Calculated properties

compound & symmetry & case & functional & remark & result \\
\hline
h-BN & P63/mmc & B on N's site next to Mg on B's site, at the measured lattice, charge 0, spin 1/2, about C1 symmetry, nucleus: B with 2 N at 1.42 to 1.47 Å and 1 B at 1.61 Å, 1.61 Å from the atom with the most spin, mean of 2 alike & DD-PBE0 on HSE06 geometries & - & isotropic ¹¹B hyperfine coupling a -22.7 MHz; axial ¹¹B hyperfine coupling b (A∥ = a + 2b) 3.40 MHz; quadrupole coupling eQVzz/h of ¹¹B 4.00 MHz; net spin on the atom (in its Voronoi cell) 0.061 electrons \\
C_O with added H near the a-Al2O3/a-In3GaZn2O8 interface & - & 0.3 Å into the a-Al2O3 from interface 1 & DFT-HSE06 & one site in one model; the glass itself may hold the carrier; the passivant doesn't stay bonded at the defect; includes a wider rearrangement of the stack; an unsure charge correction; this method missed its lab check & transition level above valence band of amorphous In3GaZn2O8 (+7/+5) 2.24 eV \\
O diffusion toward the bulk at the Pt(111) surface & - & weakest-bound of 5 O adatoms per supercell (10.6 atoms/nm²), from its preferred subsurface site in the top 2.15 Å to its preferred site 2.15 to 4.3 Å below the surface, others still adsorbed & BEEF-vdW on rescaled rev-vdW-DF2 geometries & not checked against measurements; the layer reconstructs the surface, and other reconstructions may be lower; the saddle leads to a state with a displaced host atom & overall barrier (without zero-point energy) 0.96 eV \\
splitting of adsorbed SiF4 into adsorbed SiF3 and one fluorine adatom on the silicon-terminated (210) face of HfSi (axis lengths b < c < a) & - & - & RPBE//rev-vdW-DF2 & DFT didn't follow the whole path & activation barrier from the adsorbed reactant 0.35 eV; energy of the transition state relative to the gas-phase reactant 0.43 eV \\